When silver zinc aluminum telluride (AgZn2AlTe4) (I-42m, #121) is calculated with r2SCAN+rVV10, the crystal density is 5.52 g/cc, the formation energy with respect to competing phases is 5 meV per atom and the atomisation energy per atom is 3.00 eV atom⁻¹. We ran DFT (r2SCAN) on the (0001) face of barium nickel oxide (BaNi4O8) (R-3m, #166) and found that its E_surf is 0.69 J/m2. We ran hybrid DFT (HSE06) on Ba5MgSc2Mo2O15 (Immm, #71) and found that its crystal density is 6.03 g/cc and its formation energy with respect to competing phases is 8 meV per atom. We ran DFT (r2SCAN) on the (010) face of barium niobium oxide (BaNb2O6) (Pbam, #55) and found that its E_surf is 0.76 J/m2. We ran DFT (r2SCAN) on W7Mo (R-3m) and found that its bulk modulus B is 315 GPa. We ran DFT (r2SCAN) on CaYAlTiO6 (Pc, #7) and found that its crystal density is 4.68 g/cc and its atomisation energy per atom is 6.69 eV atom⁻¹. When Mn32Co31 intermetallic (Im-3m, #229) is calculated with DFT (r2SCAN), the calculated band gap Eg is 0.00 eV. We ran r2SCAN+rVV10 on LiHgZn2AlS5 (P1) and found that its magnetic moment per atom is 0.00 μB per atom. When the (113) face of Ti2TaMnCo4 intermetallic (P4/mmm, #123) is calculated with DFT (r2SCAN), the E_surf is 2.61 J/m2. When titanium tungsten carbide (TiWC2) (P4/mmm, #123) is calculated with DFT (r2SCAN), the formation energy from the elements is -0.48 eV atom⁻¹. When In8W7Se14S8 (P-6, #174) (elements: metals) is calculated with DFT (r2SCAN), the ΔE for the lowest-energy site swap of two unlike atoms is 8.50 eV. When hafnium aluminum carbide (Hf2Al4C5) (R-3m, #166) is calculated with DFT (r2SCAN), the crystal density is 6.71 g/cc, the formation energy with respect to competing phases is 19 meV per atom, the atomisation energy per atom is 6.45 eV atom⁻¹ and the electronic density of states at the Fermi level N(EF) is 0.16 per eV per atom. When BeAl2SiN4 (I-4, #82) is calculated with hybrid DFT (HSE06), the calculated lowest direct bandgap is 4.69 eV. We ran r2SCAN+rVV10 on LiCuSnTe2 (Pnma) and found that its formation energy from the elements is -0.43 eV atom⁻¹. When Be7HgPo4Te4 (C2) is calculated with hybrid DFT (HSE06), the calculated lowest direct bandgap is 2.36 eV and the bandgap calculated with spin–orbit coupling (SOC) is 1.66 eV. When Ta4SiB5 (Cmcm, #63) is calculated with DFT (r2SCAN), the crystal density is 12.52 g/cc, the formation energy with respect to competing phases is 23 meV per atom, the atomisation energy per atom is 7.48 eV atom⁻¹ and the electronic density of states at the Fermi level N(EF) is 0.21 per eV per atom. When Ge3I4Br2 (P-3m1, #164) is calculated with r2SCAN+rVV10, the bulk modulus B is 19 GPa. We ran DFT (r2SCAN) on Sc11Nb3O24 (P1) and found that its magnetic moment per atom is 0.00 μB per atom. We ran DFT (r2SCAN) on the (103) face of thorium titanium nitride (ThTiN2) (Pmmn, #59) and found that its E_surf is 1.50 J/m2. We ran vdW-DF-cx on AgSeO3 (C2/m) and found that its formation energy from the elements is -0.50 eV atom⁻¹. We ran DFT (r2SCAN) on MgZn4S5 (Imm2) and found that its magnetic moment per atom is 0.00 μB per atom. We ran r2SCAN+rVV10 on lead tin iodide (PbSnI6) (P-3m1, #164) and found that its magnetic moment per atom is 0.00 μB per atom. When lanthanum zinc arsenide (LaZn3As3) (P6_3/mmc, #194) is calculated with DFT (r2SCAN), the formation energy from the elements is -0.71 eV atom⁻¹. When CuAu3 intermetallic (I-43m, #217) is calculated with DFT (r2SCAN), the rigidity modulus is 20 GPa and the modulus of elasticity is 59 GPa. We ran hybrid DFT (HSE06) on magnesium tantalum oxide (Mg5Ta4O15) (P1, #1) and found that its calculated lowest direct bandgap is 5.53 eV. We ran DFT (r2SCAN) on cesium hafnium nitride (CsHf2N3) (Cmc2_1, #36) and found that its bulk modulus B is 126 GPa. We ran r2SCAN+rVV10 on the (103) face of magnesium antimonide (MgSb2) (Immm, #71) and found that its E_surf is 0.42 J/m2. When MoZn4In7Sn4P15Cl (P1) (element: Sn) is calculated with r2SCAN, calibrated, the ¹¹⁹Sn Mössbauer isomer shift is 1.80 mm/s. We ran DFT (r2SCAN) on the (10-10) face of tantalum carbide (Ta2C) (P6_3mc, #186) and found that its work function φ is 4.41 eV. We ran DFT (r2SCAN) on SrLa2Se4 (I-42d) and found that its rigidity modulus is 31 GPa and its modulus of elasticity is 80 GPa. When orthorhombic NiGe is calculated with DFT-PBEsol, the formation energy from the elements is -0.37 eV atom⁻¹. We ran DFT-PBEsol on actinium nickel boride (AcNi2B2) (I4/mmm, #139) and found that its rigidity modulus is 52 GPa and its modulus of elasticity is 137 GPa.